Computed values

Formula; Space group; System; Method; ΔV/V [%]
Ag₂AlCo; P4/mmm; 6 GPa; DFT-PBEsol; -3.616
P₂PbRu; R3m; 4 GPa; DFT-PBEsol; -4.428
AlB₅P₆; P-62m; 6 GPa; PBE+D3(BJ); -12.89
Hf2TiO6; I4/mmm; at 16 GPa; DFT-PBEsol; -5.256
AgF₄Sc; P4/mmm; 4 GPa; DFT-PBEsol; -6.038
CaO₆PbTi₂; P4/mmm; 4.5 GPa; DFT-PBE; -2.426
C₂MoTa; R-3m; 9 GPa; DFT-PBE; -2.573
GaIn₂N₄Sc; P3m1; 7.5 GPa; DFT-PBE; -4.901